Computed values

r²SCAN predicts that monoclinic Pr₁₅LuI₁₆O₈₀ [C2] has an enthalpy of formation of -1.56 eV/atom.

r2SCANh predicts that trigonal UV₂O₆ [P3̄1m] has an enthalpy of formation of -3.13 eV/atom.

r²SCAN predicts that monoclinic Sc₅HfN₆ [C2/m] has an enthalpy of formation of -2.20 eV/atom.

r2SCANh predicts that Zn7Mo6O24 [P-1] has an enthalpy of formation of -1.89 eV/atom.

r2SCAN+U gives monoclinic CuMn₆(P₃O₁₀)(P₂O₇)₂ [P2₁/m] an enthalpy of formation of -2.37 eV/atom.

r²SCAN predicts that rhombohedral CoTi₁₅S₃₂ [R3m] has an enthalpy of formation of -1.39 eV/atom.

r²SCAN predicts that trigonal Ho₂O₂Se [P3̄m1] has an enthalpy of formation of -3.48 eV/atom.

r²SCAN gives trigonal Na₆In₅SnSb₆ [P31m] an enthalpy of formation of -0.33 eV/atom.

r2SCAN+rVV10 predicts that Pd20Te7 [R-3] has an enthalpy of formation of -0.30 eV/atom.

r²SCAN gives Ba3O2Br [P-3m1] an enthalpy of formation of -2.43 eV/atom.

r²SCAN predicts that Zr2ZnAl3 [R-3m] has an enthalpy of formation of -0.58 eV/atom.

r2SCAN+rVV10 gives NbPdTe5 [Cmcm] an enthalpy of formation of -0.41 eV/atom.

r²SCAN gives EuAuHg2 [Cmcm] an enthalpy of formation of -0.55 eV/atom.

r2SCAN+rVV10 predicts that rhombohedral SnP₂Se₆ [R3] has an enthalpy of formation of -0.23 eV/atom.

r2SCAN+rVV10 predicts that cubic PaScTc₂ [Fm3̄m] has an enthalpy of formation of -0.35 eV/atom.

r²SCAN gives cubic Zr₃Al₂N [P4₁32] an enthalpy of formation of -0.97 eV/atom.

r²SCAN gives monoclinic Zr₄V₄Ni₃Ru [Pm] an enthalpy of formation of -0.28 eV/atom.

r²SCAN predicts that Ta2Cu [I4/mmm] has an enthalpy of formation of 0.17 eV/atom.

r2SCAN+rVV10 gives cubic La₁₂MgNi₆ [Im3̄] an enthalpy of formation of -0.21 eV/atom.

r2SCAN+U predicts that inverse trirutile Cr₂TeO₆ has an enthalpy of formation of -1.91 eV/atom.

r²SCAN predicts that orthorhombic Mn₃Pt₇ [Cmmm] has an enthalpy of formation of -0.56 eV/atom.

r2SCAN+rVV10 gives monoclinic Sn₃WO₆ [C2/c] an enthalpy of formation of -1.80 eV/atom.

PBEsol predicts that hexagonal Hf₃GaC₂ [P6₃/mmc] has an enthalpy of formation of -0.90 eV/atom.

r²SCAN gives Hg4Te3S [I-42m] an enthalpy of formation of -0.19 eV/atom.